Computed values

nitrogen-doped polar orthorhombic ZrO2 (space group Pca2_1), N on 3.12% of anion sites, compensating V_O on 1.56% of O sites, biaxially strained (+2%) (111) film, Zr32O61N2 cell, single-domain reversal with the polar and non-polar spacer layers swapping roles | HSE06 on r2SCAN+rVV10 geometries | calculated energy gap (at the transition state): 4.32 eV
polar Pca2₁ phase of Hf0.5Zr0.5O2 with 3.12 cat.% Si and 3.12 cat.% Ce, no applied stress, one SQS realization with cell contents Hf15Zr15SiCeO64 | r2SCAN (remark: not checked against measurements) | calculated energy gap (counting any defect levels): 2.27 eV
zinc blende Zn0.67Mg0.33O with In on 8.33% of the cation sites and compensating vacancies on 4.17% of the cation sites, stress-free, one quasi-random Zn26Mg16In4O48 cell | PBEsol (remark: the same calculation in HSE06 missed its lab check) | calculated energy gap (counting any defect levels): 0.81 eV
antipolar orthorhombic Hf0.5Zr0.5O2 (Pbca) with 6.25 cat.% Al, 6.25 cat.% Gd and charge-compensating oxygen vacancies (3.12% of O sites), no applied stress, one SQS realization with cell contents Hf14Zr14Al2Gd2O62 | HSE06 on r2SCAN+rVV10 geometries (remark: not checked against measurements; 4f levels left out) | calculated energy gap (counting any defect levels): 5.47 eV
Sr-substituted polar orthorhombic Hf0.5Zr0.5O2 with Sr on 6.25% of cation sites and 3.12% of the O sites vacant to compensate it, (001)-oriented film at 0% biaxial strain, single Hf15Zr15Sr2O62 special quasirandom structure, lowest unconstrained polarization-switching path found for 32 formula units | HSE06 on r2SCAN+rVV10 geometries | calculated energy gap (at the transition state): 5.35 eV
perovskite BaTiO3 with 4 Sr for Ba and 4 Zr for Ti in 8 formula units, one quasi-random cell, stress-free, space group P1 | HSE06 on r2SCAN+rVV10 geometries (remark: not checked against measurements) | calculated energy gap: 4.18 eV
wz-GaN:Li,Ti with 8.33% Li and 16.7% Ti as percentages of all cation sites, no applied stress, one SQS realization with cell contents Ga36Ti8Li4N48 | HSE06 (remark: this method missed its lab check) | calculated energy gap (counting any defect levels): 2.26 eV
monolayer MgCl2 on monolayer PtS2 in antiparallel AbC BaC stacking, registry given bottom first, anions in caps, strained to a shared lattice constant a | HSE06 on r2SCAN+rVV10 geometries (remark: not checked against measurements) | calculated energy gap: 2.63 eV
Ag-doped tetragonal (P42/nmc) HfO2 with Ag on 6.25% of cation sites and compensating vacancies on 4.69% of O sites, no applied stress, one SQS realization with cell contents Hf30Ag2O61 | HSE06 (remark: not checked against measurements; the tetragonal cell is distorted, and is tetragonal only on average) | calculated energy gap (counting any defect levels): 4.34 eV
rock-salt MgO co-substituted with 1 Sc at Mg sites and 1 N at O sites in 16 formula units, space group I4mm, lowest-energy configuration sampled, fully relaxed at zero pressure | r2SCAN+rVV10 (remark: not checked against measurements) | calculated energy gap: 4.87 eV
tetragonal (P42/nmc) Hf0.5Zr0.5O2 with Ge on 3.12% of the cation sites and Ce on 3.12% of the cation sites, stress-free, one quasi-random Hf15Zr15GeCeO64 cell | HSE06 on r2SCAN+rVV10 geometries (remark: not checked against measurements) | calculated energy gap (counting any defect levels): 4.21 eV
Ga/Gd co-substituted AlN in the layered hexagonal phase, kept flat, with cation-site fractions of 4.17% and 4.17%, respectively, no applied stress, one SQS realization with cell contents Al44Ga2Gd2N48 | r2SCAN (remark: the same calculation in HSE06 missed its lab check; 4f levels left out) | calculated energy gap (counting any defect levels): 3.48 eV
parallel-oriented AlSe-on-PtSe2 heterobilayer (GaSe-type AlSe), AbC-BccB, registry given bottom first, anions in caps, strained to a shared lattice constant a | r2SCAN+rVV10 (remark: not checked against measurements) | calculated energy gap: 1.42 eV
(Al, P) co-doped monoclinic Hf0.5Zr0.5O2 (P21/c) with 3.12% Al and 3.12% P on the cation sites, no applied stress, one SQS realization with cell contents Hf15Zr15AlPO64 | LDA (remark: not checked against measurements) | calculated energy gap (counting any defect levels): 3.66 eV
beryllium-doped ZnO, hexagonal BN-like polymorph with planarity enforced, 25% cation-site doping, lattice-matched in plane to wurtzite (0001), biaxially strained by +3%, one SQS supercell (Zn36Be12O48) | HSE06 on r2SCAN+rVV10 geometries (remark: this method missed its lab check) | calculated energy gap (counting any defect levels): 3.46 eV
yttrium-doped AlN, hexagonal BN-like polymorph with planarity enforced, 8.33% cation-site doping, lattice-matched in plane to wurtzite (0001), biaxially strained by -1%, one SQS supercell (Al44Y4N48) | LDA (remark: the same calculation in HSE06 missed its lab check) | calculated energy gap (counting any defect levels): 2.56 eV